orthorhombic HAsO₂ (Pna2₁) / HSE06 / calculated minimum direct energy gap: 5.45 eV / bandgap calculated with spin–orbit coupling (SOC): 5.40 eV / crystal density: 2.57 g/cm^3 / formation energy with respect to competing phases: 17 meV per atom
CdSnP₂ chalcopyrite / r2SCAN / crystal density: 4.77 g/cm^3 / formation energy with respect to competing phases: -26 meV per atom / E_coh: 2.95 eV/atom; vs experiment: density 4.86 g/cm³ (chalcopyrite, from lattice constants)
half-Heusler LiGaSn (F4̄3m), (210) face / r2SCAN / electron work function: 3.86 eV
Sc2Zr5O13 (R3) / the study of doping limits (r2SCAN, against HSE06's band edges) / n-type doping limit below the CBM: 0.91 eV / E_pin(p-type) − E_VBM: 2.33 eV
InAsTe3 (R3m) / HSE06 / calculated bandgap energy: 0.41 eV
tetragonal SrSe₂S (P4̄2₁m) / r2SCAN+rVV10 / crystal density: 4.62 g/cm^3 / formation energy with respect to competing phases: 109 meV per atom / E_coh: 3.73 eV/atom
Zn8In7BP8S8 (P1), (01-1) surface / r2SCAN / surface formation energy: 0.75 J/m²
Y7IrPd40Sn8 (I4/mmm) / r2SCAN / shear modulus of elasticity: 48 GPa / elastic modulus: 130 GPa